Compound, Symmetry, Functional, Formation enthalpy [eV/atom]
PbSiC2, R3m, PET-MAD-S 1.6 (machine-learned potential), 0.83